{"formula": "first transition state for cleavage of the Ge–Si bond in the SiGe cluster model Ge(SiH₃)(OH)₂-SiH₃ by HF₂⁻ in aqueous solution", "case": "3 further explicit waters, etchant at 1 mol/L, associative path; at this point: Ge-F forms", "xc": "ωB97M-V/SMD//B3LYP-D4", "Wiberg index of the scissile Ge–Si bond to the leaving group": 0.94, "IAO charge on the central Ge atom [e]": 0.85, "IAO-derived partial atomic charge on the Si being displaced [e]": 0.44, "Wiberg index for the partially formed Ge-F bond": 0.05}
{"formula": "S substituting for Co at the coincidence interface of Si-terminated CoSi2(111) with N-terminated wurtzite AlN(000-1)", "case": "one solute atom per 1.10 nm², matched at 9:13 surface cells, rotated by 13.9°, AlN strained by 0.7% and 0.7%", "xc": "DFT (r2SCAN)", "remark": "not checked against measurements; an idealized interface, with no sites tried inside the AlN; the solute relaxes over 1 Å off that site", "segregation energy at the most stable site, relative to a substitutional site in bulk CoSi₂ (negative = favorable segregation) [eV]": -0.80}
{"formula": "bare Cu(100)", "case": "ordered monolayer of the thiol C8H18S (R-SH → RS* + ½ H2, R = octyl), 4.51 molecules per nm², 2 per cell", "xc": "optB88-vdW on rev-vdW-DF2 geometries", "remark": "not checked against measurements; noisy by about 0.05 eV", "work function of the surface without the monolayer [eV]": 4.83}
{"formula": "clean Co(0001)", "case": "reaction Hf(NMe2)4 → Hf(NMe2)3* + NMe2* (Hf(NMe2)4 = tetrakis(dimethylamido)hafnium) at a full inhibitor layer of aniline (bound by aniline → C6H6N* + ½ H2; 2.0 per nm²), less one molecule per cell,, 1.47 nm² supercell", "xc": "r2SCAN+rVV10", "remark": "not checked against measurements; from a constrained structure, not a true saddle; the top may be a constrained point on the way into the layer", "ΔETS (vs. separated reactants) [eV]": -1.22}
{"formula": "gaseous Al(allyl)2", "case": "name: bis(allyl)aluminium", "xc": "ωB97X-D3(BJ)", "Hirshfeld charge of the aluminum atom [e]": 0.30, "least positive Hirshfeld charge on one allyl ligand [e]": -0.18, "most positive Hirshfeld charge on one allyl ligand [e]": -0.12, "Al Hirshfeld spin population": 0.66, "lowest Hirshfeld spin population on one allyl ligand": 0.13, "highest Hirshfeld spin population on one allyl ligand": 0.2}
{"formula": "ZnO (hexagonal, P63mc) with 6.25% Lu occupancy on the Zn site (2.6×10²¹ cm⁻³)", "case": "periodic charge-neutral doping, pristine r2SCAN lattice constants, SOC not included", "xc": "LAK on r2SCAN geometries", "remark": "not checked against measurements", "dopant-induced energy shift of the lowest-lying state split from the valence-band edge [eV]": -0.593, "VBM spectral weight (lowest split component) [%]": 9, "valence band edge shift due to doping (second split component from the bottom) [eV]": -0.008, "spectral weight of the second-lowest sublevel of the split valence band edge [%]": 76}
{"formula": "clean Mo(110)", "case": "reaction InMe3 → InMe2* + Me* (InMe3 = trimethylindium) at a full inhibitor layer of butanethiol (bound by BuSH → C4H9S* + ½ H2; 5.9 per nm²), surface cell area 1.54 nm², p = 10 Pa", "xc": "transition-state theory on r2SCAN+rVV10", "remark": "not checked against measurements; a higher saddle may lie on the way; from a constrained structure, not a true saddle; the inhibitors move aside, over an unknown barrier; with estimated vibrations", "Arrhenius activation energy referenced to the adsorbed state at 250 °C [eV]": 1.93, "log10 of the forward prefactor in s⁻¹ at 250 °C, with the adsorbed state as the initial state": 10.8, "log10 of the surface reaction rate constant relative to the adsorbed state, k in s⁻¹, T = 250 °C": -7.8, "lg(k_rev/s⁻¹), T = 250 °C": 8.4, "log₁₀ of the forward reaction rate per surface site (s⁻¹) at 250 °C, back reaction ignored": -16.6}
{"formula": "ZnO (wurtzite), Cd content 25% of cation sites", "case": "(0001) epitaxial film, -2% biaxial strain, alloy modeled by one Zn₃₆Cd₁₂O₄₈ SQS", "xc": "r2SCAN+rVV10", "volume per cation site [Å³]": 24.87, "c/a axial ratio": 1.668, "internal parameter u averaged over the cell": 0.3706, "in-plane film stress, averaged over the two in-plane directions (tensile > 0) [GPa]": -3.6}
{"formula": "Ti5Si3", "sg": "P63/mcm", "case": "Ti on Si's site paired with one Si vacancy", "xc": "RPBE + transition-state theory with r2SCAN vibrations", "remark": "the same calculation in r2SCAN missed its lab check on diffusion in compounds", "log10 of the defect diffusion coefficient along the c axis in cm²/s at 300 °C": -20.4}
{"formula": "W substituting for Si at the coincidence interface of tetragonal WSi2(110) with N-terminated TiN(111)", "case": "substituting on the most compressed Si site, one antisite atom per 0.71 nm², matched at 4:9 surface cells, rotated by 0.2°, TiN strained by 1.2% and 0.4%", "xc": "DFT (r2SCAN)", "remark": "not checked against measurements; an idealized interface, with no sites tried inside the TiN", "E_seg vs. substitutional solute in bulk WSi₂ (E_seg < 0: segregation favored) [eV]": -2.98}
{"formula": "β-Si3N4(0001) with 6.0 NH2 and 6.0 NH per nm²", "case": "etch step (*N)2ZrF2 + H2O(g) → (*N)ZrF2(OH) + *NH (H2O breaking the Zr-N back bond; once the site has reacted with 1 HF; Zr in place of the reacting Si atom; the site also has a dative bond to *NH; the site also has a dative bond to *NH2), 1.50 nm² cell", "xc": "RPBE//r2SCAN+rVV10", "remark": "r2SCAN+rVV10 missed its lab check on barriers", "ΔE‡ relative to the adsorbed reactants [eV]": 1.81, "transition state energy ETS referenced to the free reactants [eV]": 1.59, "Ea,rev [eV]": 2.07}
{"formula": "isolated neutral Mo–Tl atom pair", "case": "lowest potential curve found, separated-atom asymptote set to zero", "xc": "scalar-relativistic r2SCAN", "remark": "not checked against measurements; lacks spin-orbit coupling, which matters here", "two-body interaction energy at 1.8 Å separation [eV]": 11.04, "two-body interaction energy at 2 Å separation [eV]": 4.447, "two-body interaction energy at 2.2 Å separation [eV]": 1.272, "two-body interaction energy at 2.4 Å separation [eV]": -0.069, "two-body interaction energy at 2.6 Å separation [eV]": -0.610}